First-principles data

We ran binary-encounter-Bethe (BEB) theory on G0W0 levels//ωB97X-D3(BJ) on gaseous ZrCp(NMe2)3 (name: (cyclopentadienyl)tris(dimethylamido)zirconium) (remark: not checked against measurements) and found that its total electron impact ionisation cross-section at 50 eV is 42.6 Å², its total electron impact ionisation cross-section at 70 eV is 44.6 Å², its total electron impact ionisation cross-section at 100 eV is 43.1 Å², its total electron impact ionisation cross-section at 200 eV is 33.8 Å², its total electron impact ionisation cross-section at 500 eV is 19.7 Å² and its total electron impact ionisation cross-section at 1000 eV is 11.9 Å².